According to r²SCAN+D3(BJ)-ATM, InSiGe₂C₃N (space group Pm) has a hole effective mass (harmonic mean over directions) of 0.511 m_e.

At the PBEsol level, Al2BiSbO8 (space group Immm) shows a hole effective mass (harmonic mean over directions) of 1.277 m_e, a shear modulus (VRH average) of 105.7 GPa, a Young's modulus (Voigt–Reuss–Hill average) of 269.3 GPa, a ν_VRH of 0.274 and an isotropic aggregate VP of 7.173 km s⁻¹.

At the r²SCAN level, SrAsH (space group R3m) (+1.5% biaxial strain in the (0001) plane, other dimensions held) shows a hole effective mass (harmonic mean over directions) of 0.294 m_e, a median energy of optical excitations of 4.629 eV, an energy relative to the unstrained structure of 2.647 meV/atom and an average in-plane stress (tensile positive) of 1.298 GPa.

At the mBEEF level, CdGeCl₆ (space group R3̄) (on the lattice of CdSnCl6) (remark: doubtful) shows a hole effective mass (harmonic mean over directions) of 2.635 m_e.

At the MS-B86bl level, the hafnium tin sulfide Hf₂Sn₃S₁₀ (space group P3̄m1) shows a hole effective mass (harmonic mean over directions) of 1.061 m_e.

At the BLYP level, ruthenium tetraphosphide (space group C222₁) (on the lattice of FeP4) shows a hole effective mass (harmonic mean over directions) of 0.382 m_e.

According to PBEsol, the cesium cadmium cobalt hydride CsCdCoH₆ (space group P312) (at 12 GPa) (remark: doubtful) has a hole effective mass (harmonic mean over directions) of 7.641 m_e.

According to AM05, the cadmium tin zinc telluride CdSnZn₂Te₄ (space group Ama2) has a hole effective mass (harmonic mean over directions) of 0.425 m_e.

At the PBEsol level, GeSe2 (space group P41212) (+3% shear strain between [100] and [001]) shows a hole effective mass (harmonic mean over directions) of 0.593 m_e, a median energy of optical excitations of 3.871 eV, an energy relative to the unstrained structure of 1.721 meV/atom and a stress in shear of 0.704 GPa.

At the MS0 level, the indium gallium sulfide InGa₃S₄ (space group R3m) (at 4 GPa) shows a hole effective mass (harmonic mean over directions) of 0.383 m_e.

According to mBEEF, MnC₁₈N₅H₁₆O₄ (space group P1̄) (remark: doubtful) has a hole effective mass (harmonic mean over directions) of 1.439 m_e.

At the PBEsol level, wurtz-stannite CdAg₂SiS₄ shows a hole effective mass (harmonic mean over directions) of 0.844 m_e.

According to vdW-DF-C09, CaRb₂Se₂O₈ (space group R3̄m) (-1.5% biaxial strain in the (0001) plane) has a hole effective mass (harmonic mean over directions) of 5.138 m_e.

At the PBEsol level, WSnO4 (space group Pnna) (+4.5% shear strain between [001] and [100]) shows a hole effective mass (harmonic mean over directions) of 1.352 m_e, an energy relative to the unstrained structure of 2.676 meV/atom and a stress in shear of 1.402 GPa.

At the PBEsol level, R-niobia (+0.75% biaxial strain in the (100) plane) shows a hole effective mass (harmonic mean over directions) of 1.969 m_e, an energy relative to the unstrained structure of 1.108 meV/atom and an average in-plane stress (tensile positive) of 1.675 GPa.

According to HSE06+D3, Al₂Te₂S₃ (space group C2/m) (on the lattice of Ga2Te2S3) (remark: doubtful) has a hole effective mass (harmonic mean over directions) of 0.245 m_e.

According to TASK, Ge6SnSi3C6 (space group Pm) (+2% biaxial strain in the (001) plane) has a hole effective mass (harmonic mean over directions) of 0.348 m_e.

According to r²SCAN, ScSiNO2 (space group Imma) has a hole effective mass (harmonic mean over directions) of 0.592 m_e.

At the r²SCAN+rVV10 level, C₇H₆N₄Se (space group P1̄) shows a hole effective mass (harmonic mean over directions) of 2.275 m_e.

At the LMBJ level, HgCu₂SiSSe₃ (space group Cm) shows a hole effective mass (harmonic mean over directions) of 0.457 m_e.

According to r²SCAN+rVV10, MgPb₄S₃Se₂ (space group I4mm) (+3% shear strain between [100] and [001]) (remark: doubtful: the cells may differ in a second way, such as a distortion that only some of them made, so their differences needn't come from the stated change) has a hole effective mass (harmonic mean over directions) of 0.282 m_e.

At the LDA level, C9H7N5 (space group P-1) (at 1.5 GPa) shows a hole effective mass (harmonic mean over directions) of 2.628 m_e.

According to r²SCAN, the lithium niobium vanadium selenide Li₂NbVSe₄ (space group P6̄m2) (remark: doubtful: the gap is so narrow that the bands may be inverted) has a hole effective mass (harmonic mean over directions) of 0.941 m_e.

At the N12 level, the thallium niobium fluoride TlNbF₈ (space group Amm2) (remark: doubtful) shows a hole effective mass (harmonic mean over directions) of 1.081 m_e.